{"compound": "CoGeS", "space_group": "P21/c", "system": "(100) surface, ending in Ge over Co, from the bulk band edges", "method": "r2SCAN", "conduction band minimum below the vacuum level [eV]": 4.15}
{"compound": "CaTaO2N", "space_group": "Pmc2_1, #26", "system": "(010) surface, terminated by 2 O over O, from the bulk band edges", "method": "r2SCAN", "conduction band minimum below the vacuum level [eV]": 3.16}
{"compound": "double perovskite Sr2MgWO6", "space_group": "I4/m, #87", "system": "(100) surface, terminated by O over O, from the bulk band edges", "method": "HSE06", "conduction band minimum below the vacuum level [eV]": 2.81}
{"compound": "Ge7Si25", "space_group": "P1, #1", "system": "(110) surface, terminated by GeSi7 over 8 Si, from the bulk band edges", "method": "HSE06", "conduction band minimum below the vacuum level [eV]": 4.07}
{"compound": "SrEr2O4", "space_group": "Pnma, #62", "system": "(001) surface, terminated by O over O and Sr, from the bulk band edges", "method": "r2SCAN", "remark": "4f levels left out", "conduction band minimum below the vacuum level [eV]": 1.29}
{"compound": "CuGaTeS", "space_group": "Cc, #9", "system": "(010) surface, terminated by Ga over TeS, from the bulk band edges", "method": "r2SCAN", "conduction band minimum below the vacuum level [eV]": 4.04}
{"compound": "Ba2SnTe2Se2", "space_group": "P2_1/m, #11", "system": "(10-1) surface, terminated by Ba over Te, from the bulk band edges", "method": "HSE06", "conduction band minimum below the vacuum level [eV]": 3.02}
{"compound": "Cd2SeS", "space_group": "P3m1, #156", "system": "(10-10) surface, terminated by CdSe over CdS, from the bulk band edges", "method": "HSE06", "conduction band minimum below the vacuum level [eV]": 4.71}
{"compound": "2H-AuAlO2", "space_group": "P6_3/mmc, #194", "system": "(10-11) surface, terminated by O (out of AuO) over Al, from the bulk band edges", "method": "HSE06", "conduction band minimum below the vacuum level [eV]": 5.44}
{"compound": "Ba2SnF8", "space_group": "C2/m, #12", "system": "(20-1) surface, terminated by F over F and Ba, from the bulk band edges", "method": "r2SCAN", "conduction band minimum below the vacuum level [eV]": 3.78}
{"compound": "Ag2PdSnF8", "space_group": "P-1", "system": "(110) surface, ending in F over F and F, from the bulk band edges", "method": "HSE06", "conduction band minimum below the vacuum level [eV]": 4.87}
{"compound": "Ba3Ga4O9", "space_group": "P-1, #2", "system": "(010) surface, terminated by Ba over O, from the bulk band edges", "method": "HSE06", "conduction band minimum below the vacuum level [eV]": 0.52}
{"compound": "C30H28Co2N6O10", "space_group": "P-1", "system": "(100) surface, ending in H (out of CH2) over HO (out of C2H3O), O, H (out of CoHO), CoO (out of CoHO), CH, H, CHNO, CN, CH, C2H2 (out of C2H3O), C, C, CHNO, CH2, CH (out of CH2) and 2 C, from the bulk band edges", "method": "HSE06", "conduction band minimum below the vacuum level [eV]": 2.05}
{"compound": "YBO2Te", "space_group": "Cmc2_1, #36", "system": "(110) surface, terminated by Te over Y, from the bulk band edges", "method": "r2SCAN", "conduction band minimum below the vacuum level [eV]": 3.28}
{"compound": "Ba4ZrO6", "space_group": "R-3c", "system": "(01-12) surface, ending in half a plane of Ba over O, from the bulk band edges", "method": "HSE06", "conduction band minimum below the vacuum level [eV]": -0.90}
{"compound": "Rb3Ta(O2)4", "space_group": "I-42m, #121", "system": "(001) surface, terminated by half a layer of Rb over 2 O, from the bulk band edges", "method": "r2SCAN", "conduction band minimum below the vacuum level [eV]": 0.70}
{"compound": "CuInSiTe4", "space_group": "I-4", "system": "(100) surface, ending in half a plane of Te over half a plane of Te and CuInSi, from the bulk band edges", "method": "HSE06", "conduction band minimum below the vacuum level [eV]": 4.02}
{"compound": "Ba2Ag2NiO2Se2", "space_group": "I4/mmm, #139", "system": "(001) surface, terminated by half a layer of Ag over Se, from the bulk band edges", "method": "r2SCAN", "conduction band minimum below the vacuum level [eV]": 4.72}
{"compound": "NiRuF6", "space_group": "R-3, #148", "system": "(01-12) surface, terminated by half a layer of F over 2 F, NiRu, 2 F, 2 F and 2 F, from the bulk band edges", "method": "r²SCAN+U", "conduction band minimum below the vacuum level [eV]": 6.80}
{"compound": "K3Ta2AsS11", "space_group": "Cc, #9", "system": "(110) surface, terminated by 2 S over K, from the bulk band edges", "method": "r2SCAN", "conduction band minimum below the vacuum level [eV]": 3.72}
{"compound": "Ca3Bi2Te6", "space_group": "R-3m, #166", "system": "(0001) surface, terminated by Te over Bi, from the bulk band edges", "method": "HSE06", "conduction band minimum below the vacuum level [eV]": 4.05}
{"compound": "Mg3Nb2O8", "space_group": "C2/m, #12", "system": "(111) surface, terminated by half a layer of O over half a layer of O and Mg, from the bulk band edges", "method": "r2SCAN", "conduction band minimum below the vacuum level [eV]": 3.65}
{"compound": "double perovskite Sr2MgMoO6", "space_group": "I4/m, #87", "system": "(001) surface, terminated by Sr2O2 over MgMoO4, from the bulk band edges", "method": "HSE06", "conduction band minimum below the vacuum level [eV]": 1.83}
{"compound": "KY2CuS4", "space_group": "Cmcm, #63", "system": "(001) surface, terminated by KCuS over S, from the bulk band edges", "method": "HSE06", "conduction band minimum below the vacuum level [eV]": 3.06}
{"compound": "C5H9Cl5MoNO2", "space_group": "P2_1, #4", "system": "(001) surface, terminated by Cl (out of HCl) over H (out of HCl) and C, from the bulk band edges", "method": "HSE06", "conduction band minimum below the vacuum level [eV]": 3.47}
{"compound": "Sr8RhSi2O14", "space_group": "C2, #5", "system": "(001) surface, terminated by SrO over O, from the bulk band edges", "method": "HSE06", "conduction band minimum below the vacuum level [eV]": 2.35}
{"compound": "ScAlO3 perovskite", "space_group": "Pnma, #62", "system": "(001) surface, terminated by O over 2 O and Sc, from the bulk band edges", "method": "r2SCAN", "conduction band minimum below the vacuum level [eV]": 1.49}
{"compound": "Mg5TeSe4", "space_group": "I-4m2, #119", "system": "(001) surface, terminated by half a layer of Te over Mg, from the bulk band edges", "method": "HSE06", "conduction band minimum below the vacuum level [eV]": 4.67}
{"compound": "CaFe2Ti2(PO4)6", "space_group": "R3, #146", "system": "(01-12) surface, terminated by CaO (out of CaO3) over O, from the bulk band edges", "method": "HSE06", "conduction band minimum below the vacuum level [eV]": 7.03}
{"compound": "Li4TaNb3O12", "space_group": "R3", "system": "(11-20) surface, ending in half a plane of O over half a plane of O and 2 O, from the bulk band edges", "method": "r2SCAN", "conduction band minimum below the vacuum level [eV]": 4.46}
{"compound": "Li8TaNb7O24", "space_group": "R3, #146", "system": "(10-10) surface, terminated by 4 O over Li4TaNb3O4, from the bulk band edges", "method": "HSE06", "conduction band minimum below the vacuum level [eV]": 4.04}
{"compound": "In2HfF6", "space_group": "P-3m1, #164", "system": "(0001) surface, terminated by In over 3 F, from the bulk band edges", "method": "HSE06", "conduction band minimum below the vacuum level [eV]": 2.83}